DFT results

We ran PET-MAD-S 1.6 (machine-learned potential) on ZrCu₂Ga (P6₃/mmc) and found that its bulk elastic modulus is 126 GPa.

When TaNb3B4 (Pm-3m) (+1.6% uniaxial strain along [110]) is calculated with WC, the DOS within ~0.2 eV of EF is 0.224 states/eV per atom.

When C₆H₈N₂O₂ (P2₁/c) (+1.2% equibiaxial strain in (001)) is calculated with HSE06+D3(BJ), the effective mass of electrons is 2.55 mₑ.

When Ba₂Fe₂OSe₂Br₂ (I4/mmm) is calculated with GGA-PBEsol (remark: doubtful: the cell is unstable against strain in DFT), the C11 is 72.37 GPa, the C12 is 77.66 GPa, the C13 is 34.59 GPa, the C33 is 89.42 GPa and the C44 is 27.76 GPa.

We ran r²SCAN on HgMg₃Se₂Te₂ (R3m) and found that its E_form is -1.0 eV/atom.

When Ti₅Se₃S (Cm) is calculated with optB88-vdW (remark: doubtful: it includes the strain energy of another functional's geometry), the E_form is -1.2 eV/atom.

We ran r²SCAN on WGe₂ (I4/mmm) and found that its atomic volume is 15 Å³ per atom.

We ran GGA-PBEsol on Ge7C (Pmm2) (+3% biaxial strain in the (010) plane) and found that its calculated band gap is 0.0 eV.

When GaAl₃P₂Sb₂ (Amm2) is calculated with PET-MAD-S 1.6 (machine-learned potential), the lowest optical-branch frequency at the BZ center (negative for an imaginary mode) is 49.66 cm^-1.

When RbBrF₆ (R-3m) is calculated with RS-DDH, the calculated band gap is 7.0 eV.

We ran HSE on Pt₃Ni₂Al (Cmmm) and found that its calculated band gap is 0.0 eV.

When corundum-type V₂O₃ (R-3c) (-1% equibiaxial strain in (11-20)) is calculated with HSE, the magnetic moment per atom is 0.8 Bohr magnetons per atom.

We ran GGA-PBEsol on Ca₂PtNi₃ (R-3m) (remark: without LO-TO splitting) and found that its maximum zone-center phonon frequency (no LO-TO splitting) is 253 cm^-1.

When ZrCo7 (P-6m2) (on the lattice of TiCo7) is calculated with MACE-MPA-0 (machine-learned potential), the bulk elastic modulus is 259 GPa.

We ran r²SCAN on In₄NP₂Sb (Pm) and found that its d_avg (In site to first-shell neighbours) is 2.427 Å.

When BeZn₃Te₄ (I-42m) is calculated with PET-OMAD-S+D3(BJ) (machine-learned potential), the C44 is 37.66 GPa, the polycrystalline Poisson's ratio ν (Hill average) is 0.288, the vL (polycrystal) is 4.010 km/s, the polycrystalline shear wave velocity is 2.189 km/s and the Debye temperature from elastic constants is 247.2 K.

We ran PET-OMat-S (machine-learned potential) on Ni₃Sb (I4/mmm) (remark: without LO-TO splitting) and found that its maximum zone-center phonon frequency (no LO-TO splitting) is 239 cm^-1.

When Nb₂Cr₃Mo (R-3m) is calculated with HISS, the DOS within ~0.2 eV of EF is 0.494 states/eV per atom.

We ran r²SCAN+rVV10 on VSn2PtS8 (P2/m) (-1.2% uniaxial strain along [100]) and found that its calculated band gap is 0.0 eV.

When YZn4Ga2 (Cmmm) (at 5 GPa) is calculated with GGA-PBEsol, the DOS within ~0.2 eV of EF is 0.273 states/eV per atom, the Hill-averaged shear modulus GH is 53.06 GPa, the VRH-averaged elastic modulus E is 137.0 GPa, the polycrystalline Poisson's ratio ν (Hill average) is 0.291, the vL (polycrystal) is 4.937 km/s and the polycrystalline shear wave velocity is 2.680 km/s.

We ran r²SCAN on CrCo₄Al₃ (P4/mmm) and found that its magnetic moment per atom is 0.5 Bohr magnetons per atom.

We ran r²SCAN on Zr₅Si₄ (R-3m) (+2.25% equibiaxial strain in (0001)) and found that its calculated band gap is 0.0 eV.

We ran vdW-DF-cx on InNbF₅ (Imma) and found that its DOS within ~0.4 eV of EF is 0.436 states/eV per atom.

We ran r²SCAN on Ti₂CrRuN₄ (P3m1) (constrained to the Mo₂CrRuN₄ lattice) and found that its average nearest-neighbour interatomic distance is 2.071 Å and its Ti-site bond length averaged over the 6 nearest neighbours is 2.159 Å.